- Hf(NEtMe)4 adsorbed on amorphous Al2O3 with 7.2 OH per nm², coverage 0.45 per nm², reacted: HfC12H33N4 (with H from the surface, on O): RPBE-D3//r2SCAN+rVV10 (remark: not checked against measurements; one small patch, and a learned potential made the glass; the surface is metastable, as it has a lower form; other products may be lower) reactive adsorption energy relative to the gas-phase molecule (negative = exothermic) -2.45 eV
- ZnMe2 adsorbed on bare Si(100), with buckled dimers (p(2×2)), coverage 0.85 per nm², reacted: split into ZnCH3 (on Si) and CH3 (on Si), 1 Zn-C bond opened: RPBE-D3//r2SCAN+rVV10 (remark: the same calculation in r2SCAN+rVV10 missed its lab check) reactive adsorption energy relative to the gas-phase molecule (negative = exothermic) -2.44 eV
- SiH4 adsorption complex on clean Nb(110), coverage 0.81 per nm², reacted: split into SiH (on Nb) and 3 × H (on Nb), 3 Si-H bonds opened: RPBE (remark: the same calculation in r2SCAN+rVV10 missed its lab check) reactive adsorption energy relative to the gas-phase molecule (negative = exothermic) -3.02 eV
- GaMe3 adsorbed on fluorinated wurtzite ZnO(10-10), with 11.9 F per nm², coverage 0.75 per nm², reacted: split into GaC2H6 (on F and O) and CH3 (on Zn), 1 Ga-C bond opened: RPBE-D3//r2SCAN+rVV10 (remark: not checked against measurements; the surface is metastable, as it has a lower form; other products may be lower) reactive adsorption energy relative to the gas-phase molecule (negative = exothermic) -1.60 eV
- CF2 on Ru(0001) with every fcc hollow filled by H, coverage 0.99 per nm², reacted: CHF2 (with H from the surface, on Ru): r2SCAN+rVV10 (remark: not checked against measurements; other products may be lower) reactive adsorption energy relative to the gas-phase molecule (negative = exothermic) -2.02 eV
- GaMe3 adsorbed on bare Rh(111), coverage 1.01 per nm², reacted: split into GaCH3 (on Rh) and 2 × CH3 (on Rh), 2 Ga-C bonds opened: r2SCAN+rVV10 (remark: this method missed its lab check) reactive adsorption energy relative to the gas-phase molecule (negative = exothermic) -2.99 eV
- Ta(NMe2)5 adsorbed on α-cristobalite SiO2(101) with 4.9 single silanols per nm², coverage 0.61 per nm², reacted: TaC10H31N5 (with H from the surface, on O): RPBE-D3//r2SCAN+rVV10 (remark: the same calculation in r2SCAN+rVV10 missed its lab check; other products may be lower) reactive adsorption energy relative to the gas-phase molecule (negative = exothermic) -1.64 eV
- ZnMe2 adsorbed on bare CoSi2(111), ending in a Si-Co-Si trilayer, coverage 0.91 per nm², reacted: split into ZnCH3 (on Co) and CH3 (on Si), 1 Zn-C bond opened: vdW-DF2 (remark: not checked against measurements; other products may be lower) reactive adsorption energy relative to the gas-phase molecule (negative = exothermic) -1.50 eV
- HCl/AlN(10-10), clean surface, coverage 1.08 per nm², reacted: split into Cl (on Al) and H (on N), 1 Cl-H bond opened: HSE06-D3//r2SCAN+rVV10 (remark: not checked against measurements) reactive adsorption energy relative to the gas-phase molecule (negative = exothermic) -3.57 eV
- ZnEt2 adsorbed on Ge(100)-(2×1), with one H on each dimer atom, coverage 0.78 per nm², reacted: split into ZnC2H5 (on Ge) and C2H5 (on Ge), 1 Zn-C bond opened: ωB97M-V//r2SCAN+rVV10 (remark: not checked against measurements; other products may be lower) reactive adsorption energy relative to the gas-phase molecule (negative = exothermic) -0.88 eV
- SiH4/GaN(10-10), clean surface, coverage 1.01 per nm², reacted: split into SiH3 (on N) and H (on Ga), 1 Si-H bond opened: RPBE-D3//r2SCAN+rVV10 (remark: not checked against measurements; other products may be lower) reactive adsorption energy relative to the gas-phase molecule (negative = exothermic) -2.17 eV
- Ga(CH3)3 adsorbed on the clean In0.5Ga0.5As(110) surface, coverage 0.69 per nm², reacted: split into GaC2H6 (on As) and CH3 (on Ga), 1 Ga-C bond opened: RPBE-D3//r2SCAN+rVV10 (remark: the same calculation in r2SCAN+rVV10 missed its lab check; the alloy is an ordered stand-in; other products may be lower) reactive adsorption energy relative to the gas-phase molecule (negative = exothermic) -1.14 eV
- WCl5/RuAl(110), clean surface, coverage 1.00 per nm², reacted: split into WCl3 (on Al and Ru) and 2 × Cl (on Al and Ru), 2 W-Cl bonds opened: r2SCAN+rVV10 (remark: this method missed its lab check; other products may be lower) reactive adsorption energy relative to the gas-phase molecule (negative = exothermic) -5.20 eV
- Mo(NMe2)4 adsorbed on TiN(111), with a full layer of O in the places of the next N, and H on one O in three, coverage 1.08 per nm², reacted: MoC8H27N4 (with H3 from the surface, on O): rev-vdW-DF2 (remark: not checked against measurements; an idealized termination; other products may be lower) reactive adsorption energy relative to the gas-phase molecule (negative = exothermic) -1.86 eV
- WCl6 adsorbed on bare Mo(110), coverage 0.89 per nm², reacted: split into WCl2 (on Mo) and 4 × Cl (on Mo), 4 W-Cl bonds opened: vdW-DF2 (remark: the same calculation in r2SCAN+rVV10 missed its lab check; other products may be lower) reactive adsorption energy relative to the gas-phase molecule (negative = exothermic) -7.50 eV
- acetylacetone (enol) adsorbed on bare rutile SnO2(110), coverage 0.78 per nm², reacted: split into C5H7O2 (on Sn) and H (on O), 1 O-H bond opened: r2SCAN+rVV10 (remark: depends on the slab's thickness; other products may be lower) reactive adsorption energy relative to the gas-phase molecule (negative = exothermic) -3.22 eV
- HBr on the clean bixbyite Y2O3(111) surface, coverage 0.52 per nm², reacted: split into Br (on Y) and H (on O), 1 Br-H bond opened: ωB97M-V//r2SCAN+rVV10 (remark: not checked against measurements; other products may be lower) reactive adsorption energy relative to the gas-phase molecule (negative = exothermic) -3.82 eV
- AlMe2Cl adsorbed on hydroxylated bixbyite In2O3(111), with 3.4 bridging OH per nm², coverage 0.56 per nm², reacted: split into AlCH3Cl (on O) and CH3 (on O), 1 Al-C bond opened: RPBE-D3//r2SCAN+rVV10 (remark: not checked against measurements; electrons probably enter the slab's conduction band, so it's sensitive to the cell and method; counts from the monomer, though the vapour can be largely dimers; other products may be lower) reactive adsorption energy relative to the gas-phase molecule (negative = exothermic) -2.70 eV
- AlMe3 adsorbed on the bare nickel (100) surface, coverage 1.04 per nm², reacted: split into AlCH3 (on Ni) and 2 × CH3 (on Ni), 2 Al-C bonds opened: r2SCAN+rVV10 (remark: this method missed its lab check; counts from the monomer, though the vapour can be largely dimers; other products may be lower) reactive adsorption energy relative to the gas-phase molecule (negative = exothermic) -2.63 eV
- SiH2Cl2 on Ir(111) with one fcc-hollow O per four surface Ir atoms in a (2×2) arrangement, coverage 0.98 per nm², reacted: split into SiHCl (on Ir and O), OH (with O from the surface, unbound) and Cl (on Ir), 1 Si-H and 1 Si-Cl bonds opened: rev-vdW-DF2 (remark: not checked against measurements; other products may be lower) reactive adsorption energy relative to the gas-phase molecule (negative = exothermic) -2.96 eV
- CH2 adsorbed on Si0.5Ge0.5(100)-(2×1), with one H on each dimer atom, coverage 0.82 per nm², reacted: CH3 (with H from the surface, on Si): rev-vdW-DF2//r2SCAN+rVV10 (remark: not checked against measurements; one random arrangement of the alloy; other products may be lower) reactive adsorption energy relative to the gas-phase molecule (negative = exothermic) -4.95 eV
- SF4 adsorbed on hydroxylated anatase TiO2(001) with 4.7 × 10¹⁴ terminal OH per cm², coverage 0.78 per nm², reacted: split into SF2 (on O) and 2 × F (on Ti), 2 S-F bonds opened: rev-vdW-DF2//r2SCAN+rVV10 (remark: not checked against measurements; the real surface's reconstruction is left out; other products may be lower) reactive adsorption energy relative to the gas-phase molecule (negative = exothermic) -2.10 eV
- RuO4 adsorbed on the clean NiSi(010) surface, indexed in the Pnma setting with b shortest, coverage 0.89 per nm², reacted: split into RuO3 (on Ni and Si) and O (on Si), 1 Ru-O bond opened: r2SCAN+rVV10 (remark: not checked against measurements; the thin slab distorts; the surface is metastable, as it has a lower form; other products may be lower) reactive adsorption energy relative to the gas-phase molecule (negative = exothermic) -8.22 eV
- hexafluoroacetylacetone (enol) adsorbed on hydroxylated monoclinic HfO2(-111), with 2.3 terminal OH and 2.3 bridging OH per nm², coverage 0.76 per nm², reacted: split into C5HO2F6 (on Hf) and H (on O), 1 O-H bond opened: HSE06-D3//r2SCAN+rVV10 (remark: not checked against measurements; other products may be lower) reactive adsorption energy relative to the gas-phase molecule (negative = exothermic) -2.17 eV